Computed values

Formula; Theory; Remark; Adsorption energy at the step's foot, from the free atom (negative if bound) [eV]
single Fe adatom at a type-A step edge (square microfacet) of Ir(111); r²SCAN+rVV10; this method missed its lab check on metal adatoms; -5.775
stepped V(110) surface with a single Zr adatom at a close-packed step; RPBE; "the same calculation in r2SCAN+rVV10 missed its lab check on metal adatoms; the program warned about an electronic state"; -6.079
a single Mo adatom at an A step (with a square microfacet) of Au(111); r²SCAN+rVV10; "this method missed its lab check on metal adatoms; the adatom is metastable, as it's lower once it enters or rearranges the surface"; -3.487